Calculated properties

Task: estimate the DFT-PBEsol result for CaCl4 (P-1).
Answer: volume 25.8 Å³ per atom